DFT results

Crystal	Method	Remark	log10(k_rev/s⁻¹) at 300 °C, per site at unit coverages
the reaction Ta(CH3)3Cl2* + H* → Ta(CH3)2Cl2* + CH4* on Si-terminated TaSi2(10-12)	harmonic transition-state theory on rev-vdW-DF2	this method missed its lab check on barriers; the surface itself rearranges	-3.4